SnTe₄Y₂ [P4/mmm] / r2SCAN+rVV10 / bulk modulus B: 51 GPa